Calculated properties

| Crystal | System | Functional | Remark | Thermochemical threshold energy at 0 K [eV] |
|---|---|---|---|---|
| electron attachment to an isolated Pt(CO)2(PF3) molecule with dissociation into neutral Pt(CO)2 and the PF3⁻ anion | - | ωB97M-V//ωB97X-D3(BJ) | not checked against measurements | 1.42 |
| gas-phase dissociative electron attachment e⁻ + SiH3(tBu) → SiH2(tBu)⁻ + H | - | B2GP-PLYP-D3(BJ)//ωB97X-D3(BJ) | not checked against measurements | 2.64 |
| H-atom loss on electron ionization of gaseous GaH(NH2)2 (products: Ga(NH2)2⁺ + H + 2 e⁻) | - | PBE0-D3(BJ)//ωB97X-D3(BJ) | not checked against measurements | 10.03 |
| Br⁻ + AlBr2⁺ ion-pair channel of gas-phase AlBr3 under electron impact | - | ωB97M-V//ωB97X-D3(BJ) | not checked against measurements | 8.42 |
| gas-phase dissociative electron attachment e⁻ + IrCp(CO)(CNMe) → IrCp(CO) + CNMe⁻ (as loosely held pieces) | CNMe: methyl isocyanide | PBE0-D3(BJ)//ωB97X-D3(BJ) | not checked against measurements; a ground state's spin is unsure | 3.43 |
| gas-phase dissociative ionization e⁻ + Ru(CO)2(CNMe) → Ru(CO)(CNMe)⁺ + CO + 2 e⁻ | CNMe: methyl isocyanide | PBE0-D3(BJ)//ωB97X-D3(BJ) | not checked against measurements | 8.31 |
| gas-phase dissociative ionization e⁻ + Ga(CH2Ph)Cl2 → GaCl2 + CH2Ph⁺ + 2 e⁻ | - | PBE0-D3(BJ)//ωB97X-D3(BJ) | not checked against measurements | 9.83 |
| gas-phase dissociative ionization e⁻ + As(OEt) → As + OEt⁺ (rearranged) + 2 e⁻ | - | ωB97M-V//ωB97X-D3(BJ) | not checked against measurements | 8.95 |
| the gas-phase dissociative electron attachment e⁻ + SnF4(py) → SnF3(py)⁻ (as loosely held pieces) + F | py: pyridine | r²SCAN-D4//ωB97X-D3(BJ) | not checked against measurements | 1.36 |
| gas-phase dissociative electron attachment e⁻ + WO2(OMe) → WO(OMe) + O⁻ | - | PBE0-D3(BJ)//ωB97X-D3(BJ) | not checked against measurements | 5.69 |
| gas-phase dissociative electron attachment e⁻ + NEtMe2 → NMe2⁻ + C2H5 | parent molecule: ethyldimethylamine | r²SCAN-D4//ωB97X-D3(BJ) | not checked against measurements | 2.45 |
| dissociative electron attachment to gas-phase InHBr2 yielding Br⁻ and InHBr | - | B2GP-PLYP-D3(BJ)//ωB97X-D3(BJ) | not checked against measurements | 0.15 |
| process RhCl(PF3)2(g) + e⁻ → Rh(PF3)2(g) + Cl⁺(g) + 2e⁻ | - | B2GP-PLYP-D3(BJ)//ωB97X-D3(BJ) | not checked against measurements | 16.58 |
| the gas-phase dissociative electron attachment e⁻ + SiHBr2I → SiHBrI + Br⁻ | - | ωB97M-V//ωB97X-D3(BJ) | not checked against measurements | 0.57 |
| process WO2F(g) + e⁻ → WOF(g) + O⁺(g) + 2e⁻ | - | r²SCAN-D4//ωB97X-D3(BJ) | not checked against measurements | 21.05 |
| H-atom loss on electron ionization of gaseous SiH2Cl2 (products: SiHCl2⁺ + H + 2 e⁻) | - | PBE0-D3(BJ)//ωB97X-D3(BJ) | not checked against measurements | 11.57 |
| reaction BF(NH2)2(g) + e⁻ → BF(NH2)⁺(g) + NH2(g) + 2e⁻ | - | PBE0-D3(BJ)//ωB97X-D3(BJ) | not checked against measurements | 12.70 |
| the gas-phase dissociative electron attachment e⁻ + Ga(GeH3)Cl2 → GaCl2⁻ + GeH3 | - | B2GP-PLYP-D3(BJ)//ωB97X-D3(BJ) | not checked against measurements | -0.13 |
| gas-phase dissociative ionization e⁻ + HfF4(SMe2) → HfF4⁺ + Me2S + 2 e⁻ | - | r²SCAN-D4//ωB97X-D3(BJ) | not checked against measurements | 14.50 |
| the gas-phase dissociative electron attachment e⁻ + nPrCOOH → CH3CH2CH2CO2⁻ + H | parent molecule: butyric acid | ωB97M-V//ωB97X-D3(BJ) | not checked against measurements | 1.38 |
| gas-phase dissociative ionization e⁻ + WOF4(NHMe2) → WF4(NHMe2) + O⁺ + 2 e⁻ | - | ωB97M-V//ωB97X-D3(BJ) | not checked against measurements | 20.79 |
| Cl-atom loss on electron ionization of gaseous TiCl(NH2)2 (products: Ti(NH2)2⁺ + Cl + 2 e⁻) | - | PBE0-D3(BJ)//ωB97X-D3(BJ) | not checked against measurements | 11.34 |
| process HfClBr(g) + e⁻ → HfCl(g) + Br⁺(g) + 2e⁻ | - | CCSD(T)//ωB97X-D3(BJ) | not checked against measurements; includes a large, rough spin-orbit shift | 16.14 |
| the gas-phase dissociative ionization e⁻ + Ru(CO)3(N2) → Ru(CO)2(N2)⁺ + CO + 2 e⁻ | - | CCSD(T)//ωB97X-D3(BJ) | not checked against measurements; a large triples correction | 9.03 |
| gas-phase dissociative ionization e⁻ + TiF4(SMe2) → TiF4⁺ + Me2S + 2 e⁻ | - | PBE0-D3(BJ)//ωB97X-D3(BJ) | not checked against measurements | 14.85 |
| the gas-phase dissociative electron attachment e⁻ + C2F5I → CF2I + CF3⁻ | parent molecule: pentafluoroiodoethane | CCSD(T)//ωB97X-D3(BJ) | not checked against measurements | 2.14 |
| gas-phase ion-pair formation e⁻ + NbCl4(NHMe) → NbCl4⁻ + NHMe⁺ (rearranged) + e⁻ | - | ωB97M-V//ωB97X-D3(BJ) | not checked against measurements; far from the other functionals | 5.76 |
| gas-phase ion-pair formation e⁻ + WCl5(OMe2) → WCl5⁻ + Me2O⁺ + e⁻ | - | B2GP-PLYP-D3(BJ)//ωB97X-D3(BJ) | not checked against measurements | 7.45 |
| the gas-phase dissociative electron attachment e⁻ + AlOCl2 → AlCl2 + O⁻ | - | PBE0-D3(BJ)//ωB97X-D3(BJ) | not checked against measurements | 3.05 |
| gas-phase dissociative ionization e⁻ + MeOCH2CH2OMe → CH3OCHCH2OCH3⁺ + H + 2 e⁻ | parent molecule: 1,2-dimethoxyethane | CCSD(T)//ωB97X-D3(BJ) | - | 10.39 |
| the gas-phase dissociative electron attachment e⁻ + ZnMe(NEtMe) → Zn(NEtMe) + CH3⁻ | - | B2GP-PLYP-D3(BJ)//ωB97X-D3(BJ) | not checked against measurements | 3.24 |
| gas-phase ion-pair formation e⁻ + PHMe → PMe⁺ + H⁻ + e⁻ | - | ωB97M-V//ωB97X-D3(BJ) | not checked against measurements | 11.14 |